Computed values

Crystal	Space group	Case	Functional	Remark	Result	expt.
SiHCl3 on clean Si(100)-p(2×2) with buckled dimers	-	coverage 0.85 per nm², intact	r²SCAN+rVV10	this method missed its lab check; at best metastable, as a reacted form is lower in r2SCAN+rVV10	adsorption energy (negative if bound) -0.42 eV	-
SbFCl + Cl channel of gas-phase SbFCl2 dissociation	-	-	CCSD(T)//ωB97X-D3(BJ)	not checked against measurements	bond dissociation energy at 0 K 3.48 eV	-
amorphous In-Ga-Zn-O (In:Ga:Zn = 4:2:3)	-	O atom (bonded to 1 In, 2 Ga and 1 Zn at 1.88 to 2.18 Å), defect-free, quenched sample 3	LAK on r²SCAN geometries	such values missed their lab check; a learned potential made the glass	quadrupole coupling C_Q of ¹⁷O 2.79 MHz	-
gaseous YH3⁺	-	doublet, rearranged, cation of: yttrium trihydride	ωB97X-D3(BJ)	-	Hirshfeld charge on the Y atom 1.09 e; least positive Hirshfeld charge on one H atom -0.20 e; most positive Hirshfeld charge on one H atom 0.05 e; Hirshfeld spin population on the Y atom 0.88; lowest Hirshfeld spin population on one H atom 0.00; highest Hirshfeld spin population on one H atom 0.06	-
charge-compensated wurtzite Ga0.75Sc0.25N with 2.08% of the cation sites and 2.08% of the N sites vacant	-	stress-free, one quasi-random Ga35Sc12N47 cell	r²SCAN+rVV10	-	mean Born effective charge of Ga (perpendicular to c) 2.67 e; mean Born effective charge of Ga (along c) 2.75 e; mean Born effective charge of Sc (perpendicular to c) 3.02 e; mean Born effective charge of Sc (along c) 3.27 e; mean Born effective charge of N (perpendicular to c) -2.76 e; mean Born effective charge of N (along c) -2.89 e	-
ZnGaInO4	P2/m	Si dopant on a Ga site, Ga and Zn ordered in rows, charge +1, atom: O with 1 Si at 1.64 Å and 2 Zn at 2.04 Å, 1.6 Å from the defect	PBEsol ΔSCF on r²SCAN geometries	such values missed their lab check	core-level O 1s binding-energy shift (relative to the same site in the perfect crystal) 0.80 eV; core-level O 1s binding-energy shift (relative to the mean over O's sites in the perfect crystal) 0.89 eV	-
the aqueous cleavage of the Ge-Ge bond of Ge(GeH3)(OH)2-GeH3 (a cluster model of germanium) by NH3	-	3 further explicit waters, etchant at 1 mol/L, direct path with no adduct	PBE0-D3(BJ)/SMD//B3LYP-D4	this method missed its lab check; ωB97M-V's barriers for Ge and SiGe are far above those from measured etch rates	Gibbs energy barrier at 25 °C (largest rise from the reactants or any minimum reached first) 122.7 kJ/mol; log10 of the Eyring rate per bond in s⁻¹ (25 °C, 1 mol/L of etchant) -8.7	-
the first transition state in the aqueous oxidation of the Si-Si bond of SiHF-Si on an edge of a ten-atom cage cut from silicon and capped with H, as on a (100) face (a cluster model of silicon) by H2O2	-	3 further explicit waters, etchant at 1 mol/L, multistep oxidation; at this point: Si-O forms and H transfer	B3LYP-D4/C-PCM	-	Si-Si distance (bond to the leaving group) 2.365 Å; magnitude of the imaginary frequency 353 cm-1; Si-O distance (forming bond) 2.010 Å; angle between the forming bond and the bond to the leaving group 86 degrees	-
dissociative electron capture by BF(NH2)2 in the gas phase giving BF(NH2) + NH2⁻	-	-	r²SCAN-D4//ωB97X-D3(BJ)	not checked against measurements	thermochemical threshold energy at 0 K 4.71 eV	-
the gas-phase dissociative electron attachment e⁻ + AlMe2(O2CH) → AlMe2 + O2CH⁻	-	-	PBE0-D3(BJ)//ωB97X-D3(BJ)	not checked against measurements	thermochemical threshold energy at 0 K 2.41 eV	-
gas-phase dissociative ionization e⁻ + Ti(C5Me5)(OMe) → Ti(OMe) + C5Me5⁺ + 2 e⁻	-	-	ωB97M-V//ωB97X-D3(BJ)	not checked against measurements; a ground state's spin is unsure	thermochemical threshold energy at 0 K 11.16 eV	-
beta-Ga2O3	-	N dopant on an O site, on the O site with 3 Ga neighbours at a mean 1.87 Å, net spin 1 μB at charge 0 and 0 μB at charge -1, in a metastable form at charge -1	DD-r²SCAN	-	transition level above valence band (0/-1) 3.84 eV; transition level below conduction band (0/-1) 1.70 eV	Ga2O3 (β, C2/m): defect level above the valence band = 0.165 eV (film, for N, acceptor)
zinc-blende ZnS	-	migration of the O interstitial, path: the lowest for long-range travel, charge -2	HSE06 hybrid DFT	not checked against measurements	lowest principal value of the saddle's elastic dipole less the ground state's orientation average (positive if it expands the crystal) -10.5 eV; middle principal value of the saddle's elastic dipole less the ground state's orientation average (positive if it expands the crystal) -7.2 eV; highest principal value of the saddle's elastic dipole less the ground state's orientation average (positive if it expands the crystal) 4.5 eV	-
pristine Cu2O(111) surface	-	ligand transfer O* + SF4 → O-SF3* + F*, which hands F to a top Cu atom (originally bonded to 1 O), 1.24 nm² cell	r²SCAN+rVV10	not checked against measurements; a barrierless path may exist; much of the barrier may be the way back from a partly reacted state	activation barrier (from the adsorbed state) 0.64 eV; transition-state energy (relative to the separated reactants) -0.34 eV	-
H_i in a-In-Ga-Zn-O (In:Ga:Zn = 1:3:6)	-	mean over sites	HISS + transition-state theory with r²SCAN prefactors	a learned potential made the glass; not checked against measurements; in r2SCAN it would probably ionise first at some sites	log10 of the lowest-barrier hop's rate per second (charge -1, H moves among the metals, at 100 °C) 1.9; log10 of the lowest-barrier hop's rate per second (charge -1, H moves among the metals, at 250 °C) 5.1; log10 of the lowest-barrier hop's rate per second (charge -1, H moves among the metals, at 400 °C) 6.8	-
Al(CH3)F2* dissociation into AlF2* and CH3* on the Al/Ir-terminated IrAl(110) surface	-	-	harmonic transition-state theory on optB88-vdW//rev-vdW-DF2	the same calculation in rev-vdW-DF2 missed its lab check on barriers; an earlier saddle may be higher; only an estimate, as no saddle converged	log10 of the forward rate constant in s⁻¹ (200 °C) 9.0; log10 of the forward rate constant in s⁻¹ (300 °C) 9.6; log10 of the forward rate constant in s⁻¹ (400 °C) 10.0; log10 of the backward rate constant in s⁻¹ (300 °C, per site at unit coverages) 9.1; log10 of the reaction probability per collision from the gas (300 °C) 0.0	-